Crystal	Space group	System	Method	Remark	Result
bare amorphous InGaZnO4	-	etch step *ZnCl + HCl(g) → *ZnCl-Cl + H (on 1 O) (HCl splitting its H-Cl bond; once the site has reacted with 1 HCl), at a site with one Zn that starts bonded to O at 1.96, O at 1.97, O at 2.05 and Cl at 2.30 Å, 1.16 nm² cell	r²SCAN+rVV10	not checked against measurements; one patch of a glass that a learned potential made; the reference surface relaxed to a lower form	adsorption energy ΔE_ads of the unreacted species (more negative = more strongly bound) -0.49 eV; reaction energy ΔEr (product relative to isolated reactants) -0.95 eV
Si DB backed by three Si atoms near the Si(001)/HfSiO4 interface	-	0.7 Å into the Si from interface 1, the upper (001) face of Si against HfSiO4	HSE06 hybrid DFT	one site in one model; this method failed its lab check	0/-1 trap level above the valence band edge of amorphous HfSiO4 3.69 eV; CTL (0/-1) depth below the a-HfSiO4 CBM 2.21 eV
wurtzite GaN	-	Li-F pair (Li_Ga–F_i), in its lowest form at each charge	r2SCAN meta-GGA	the pair may not be bound; not checked against measurements	charge-state -3 relaxation volume, Fermi level pinned to the valence band edge 11.5 Å^3; ΔV_rel (q = -3, EF = EC) -5.6 Å^3; sensitivity of the defect formation energy to biaxial tensile strain in the (001) plane, charge state -3, electron chemical potential at the VBM -126 meV/%; strain derivative of the defect formation energy for uniaxial stress along [100] (tensile strain positive), charge state -3, EF at the VBM, minimum over defect orientations -50 meV/%; max. dE_f/dε over orientations (uniaxial stress ∥ [100], tensile ε > 0, q = -3, EF = E_VBM) -39 meV/%
isolated Ir adatom at an Ge-alloyed B-type step edge on Ir(111) (Ge in alternate edge sites)	-	-	r²SCAN+rVV10	this method missed its lab check on barriers; the adatom is metastable, as it's lower once it enters or rearranges the surface; the added element's arrangement is assumed	diffusion barrier for hops on the terrace above the step 0.325 eV; energy barrier for hops parallel to the step, at its lower edge 1.041 eV; ΔEES for the hopping mechanism, ETS(descent) − ETS(terrace) 0.012 eV; ES barrier for descent by exchange, E_saddle(step) − E_saddle(terrace) -0.558 eV
Y,Ta-codoped polar orthorhombic ZrO2 (Pca2₁) with 12.5% Y and 12.5% Ta on the cation sites	-	stress-free, one quasi-random Zr24Y4Ta4O64 cell	DFT-LDA	-	⟨ε^S⟩, static relative permittivity 25.2; static dielectric tensor component ε11 at fixed strain, with 1 along the long axis a 21.8; static dielectric tensor component ε22 at constant strain 27.7; clamped static relative permittivity along the polar axis c 26.2
B1 MgO	-	S substitutional on O (S_O), net spin 0 μB at charge +4 and 1 μB at charge +3	DD-r²SCAN	one charge is never the lowest (negative U); an unsure charge correction	configuration coordinate displacement ΔQ for the +4/+3 transition 7.61 amu^½ Å; largest single-atom relaxation between charge states +4 and +3 0.99 angstrom
bare Cu(111) versus methylated amorphous SiO2 (a model of SiOCH), with 2.8 Si-CH3 and 1.4 OH per nm²	-	initial uptake of bis(ethylcyclopentadienyl)ruthenium after the inhibitor (diethylamino)trimethylsilane (100 Pa; a layer with a one-molecule gap in each cell wherever it stays, which leaves SiOCH with none), precursor at 10 Pa	transition-state theory on r²SCAN+rVV10 (no better than guessing on published processes)	this method missed its lab check on sticking probabilities; first steps on ideal surfaces, not a film's selectivity; one patch of a glass that a learned potential made; the limits are for a further step that takes 1 s or no time; the slab may have a lower form; this approach missed its lab check on selectivity; uptake on Cu(111) may be too high; uptake on SiOCH may be too high	lower bound on log10(r_uptake on Cu(111) / r_uptake on SiOCH) at 150 °C 16.4; upper limit of log10(R_Cu(111)/R_SiOCH) for uptake at 150 °C 22.8
β-Si3N4(0001) (6.0 NH2/nm², 6.0 NH/nm²)	-	Cl atom (in Cl3Hf; bonded to Hf; accepting an H bond from N; one of 2 alike) of the adsorbed product of the step N-H* + HfCl4 → N-HfCl3* + HCl, coverage 0.67 per nm²	r²SCAN ΔSCF on r²SCAN+rVV10 geometries	not checked against measurements; the product may have lower forms	chemical shift ΔEb of the chlorine 2p3/2 binding energy relative to chlorine bonded to hafnium in HfCl4 vapour -4.55 eV; Cl 2p3/2 CLS in the initial-state approximation, relative to Cl bonded to Hf in isolated HfCl4 molecules -3.47 eV; screening term in ΔEB(Cl 2p3/2) relative to Hf-bound Cl in HfCl4(g) -1.08 eV
clean Mo(110) surface	-	O atom (in C5O5W; bonded to C; one of 2 alike) of the adsorbed product of the step W(CO)6 → W(CO)5* + CO*, coverage 0.89 per nm²	PBEsol ΔSCF on r²SCAN+rVV10 geometries	its lab check passed, but had no case like this; the product may have lower forms	O 1s binding energy (referenced to the Fermi level, calibrated to one measured line) 532.45 eV
Si(100)-(2×1), with one H on each dimer atom	-	etch step (*Si)2(*SiH)SiH + H2O(g) + H2O(g) → (*Si)2(*SiH)Si(OH) + H2(g) + H2O(g) (H2O replacing H, with a second H2O as the proton's relay), 1.18 nm² cell	transition-state theory on ωB97M-V//r²SCAN+rVV10	r2SCAN+rVV10 missed its lab check on barriers	log10 k (k in s⁻¹) at 25 °C, starting from the adsorbed state -13.9; log10 k (k in s⁻¹) at 250 °C, starting from the adsorbed state -3.6; log10 k (k in s⁻¹) at 600 °C, starting from the adsorbed state 1.7
adsorbed CH3Cl on the Si termination of C49-TiSi2(021) (indexed with a < c < b)	-	-	r²SCAN+rVV10//rev-vdW-DF2	the same calculation in rev-vdW-DF2 missed its lab check on binding energies	harmonic-oscillator adsorption free energy at 10 Pa, 200 °C 0.71 eV; harmonic-oscillator adsorption free energy at 10 Pa, 300 °C 0.91 eV; harmonic-oscillator adsorption free energy at 10 Pa, 400 °C 1.10 eV
TaPd2	Immm	(010) top surface, current in that plane and perpendicular to [100], single crystal with fully diffuse surfaces	r²SCAN + a Boltzmann size-effect model	not checked against measurements; its bulk resistivity comes from a calculation that missed its lab check	film resistivity ρ at t = 5 nm, T = 295 K 59.2 uOhm cm; film resistivity ρ at t = 10 nm, T = 295 K 45.4 uOhm cm; film resistivity ρ at t = 20 nm, T = 295 K 37.5 uOhm cm
a-InGaZnO (In:Ga:Zn = 3:1:1)	-	Ga atom (bonded to 5 O; 3.74 Å from the defect) at interstitial H (charge -1; as H on metal; nearest metals In at 1.9 Å, In at 1.9 Å, Ga at 2.7 Å, Zn at 3.0 Å and Zn at 3.0 Å)	HSE06 on r²SCAN geometries	such values missed their lab check; a learned potential made the glass; usually not the lowest form at this charge; includes a lasting rearrangement of the glass	quadrupole interaction constant C_Q of the ⁷¹Ga nucleus 16.0 MHz
reaction Ti(cyclo[CCHCHCHCH])(CH3)2(Cp)* → Ti(CH3)2(Cp)* + cyclo[CCHCHCHCH]* on N/Ti-terminated TiN(100)	-	-	harmonic transition-state theory on optB88-vdW//rev-vdW-DF2	the same calculation in rev-vdW-DF2 missed its lab check on barriers; only an estimate, as no saddle converged	log10(kf/s⁻¹) at 200 °C 7.2; log10(kf/s⁻¹) at 300 °C 8.3; log10(kf/s⁻¹) at 400 °C 9.1
Mo(PF3)2/MoSi2(10-11) (hexagonal phase, Si termination)	-	-	rev-vdW-DF2	-	d(Mo_ads–Si_surf), shortest 2.47 angstrom; minimum Mo-Mo bond length between adsorbate and surface 2.92 angstrom; d_max(Mo-P) within the adsorbate 2.37 angstrom; d_max(F-P) within the adsorbate 1.59 angstrom
clean Cu(111) surface	-	full inhibitor layer of ethanethiol (bound by EtSH → C2H5S* + ½ H2), 1.48 nm² cell, 6.1 molecules per nm²	r²SCAN+rVV10	-	largest opening diameter after removal of the most weakly bound molecule 2.8 angstrom; surface coverage θ from the molecules' van der Waals radii 0.97; diameter of the largest pinhole in the layer 0.5 angstrom; mean z_top of the molecules above the surface 5.3 angstrom